First-principles data

- reaction 3 WOF4(g) + 3/4 (CH3)3CNH2(g) → W(s) + 2 WF6(g) + 3 CO(g) + 33/8 H2(g) + 3/8 N2(g): ωB97M-V with measured sublimation enthalpies (remark: this method missed its lab check) Δ$_r$H(298 K) 5.37 eV
- reaction Al(C2H5)3(g) + 1/3 [CuCl]3(g) → Cu(s) + Al(C2H5)2Cl(g) + 1/2 C2H4(g) + 1/2 C2H6(g): ωB97M(2) with measured sublimation enthalpies (remark: the same calculation in ωB97M-V missed its lab check) Δ$_r$H(298 K) -1.04 eV
- reaction Pt(CH3)2(cod)(g) + CH3CH(CH3)OH(g) → Pt(s) + CH3C(CH3)O(g) + 5 C2H2(g) + 5 H2(g), cod: 1,5-cyclooctadiene: ωB97M-V with measured sublimation enthalpies (remark: this method missed its lab check) Δ$_r$H(298 K) 11.29 eV
- reaction Ru(hfac)2(CO)2(g) + 8 chd(g) → Ru(s) + 9 C6H6(g) + 6 CO(g) + 12 HF(g), chd: 1,3-cyclohexadiene, hfac: hexafluoroacetylacetonate: ωB97M(2) with measured sublimation enthalpies (remark: the same calculation in ωB97M-V missed its lab check) Δ$_r$H(298 K) -4.63 eV